First-principles data

Crystal; Symmetry; Case; Method; Remark; Result
4H-SiC; P6_3mc; P-Mg pair (P(Si)–Mg(Si)); DFT-HSE06; -; "net spin moment (charge +1) 2 μB; net spin moment (charge 0) 1 μB; net spin moment (charge -1) 0 μB"
tetragonal NbGaSr2O6; I4/m; vacant Nb site (Va(Nb)); r²SCAN with HSE06 band edges; -; "zero phonon line (electron capture at charge -1) 2.91 eV; relaxation energy (electron capture at charge -1) 2.90 eV"
rhombohedral ordered LiTa0.75Nb0.25O3; R3; Ti on the Nb site (Ti(Nb)); r²SCAN with HSE06 band edges; -; "unpaired electrons (charge +3) 0.00; unpaired electrons (charge +2) 1; unpaired electrons (charge +1) 0.00; unpaired electrons (charge -1) 0.00"
tetragonal GeS2; P4_2/nmc; -; r²SCAN+rVV10; -; nearest neighbours (Ge–S) 2.24 Å
monoclinic Zr8C2N; C2/m; (001) facet, outermost layer Zr4C, subsurface N; DFT-r2SCAN; -; surface energy 1.67 J/m2
LaSb5O12; R-3m; Sb vacancy, site 6c at 0 0 0.35; r²SCAN with HSE06 band edges; -; "transition level above valence band (+2/+1) 0.45 eV; transition level below conduction band (+2/+1) 4.25 eV"
orthorhombic CoTaB2; Pnma; (100) facet, outermost layer Co, subsurface Ta; DFT-r2SCAN; -; surface energy 3.56 J/m2
RbNaS; P4/nmm; Na vacancy; r²SCAN+rVV10 with HSE06 band edges; further charges may be stable; "transition level above valence band (0/-1) 0.99 eV; transition level below conduction band (0/-1) 2.48 eV"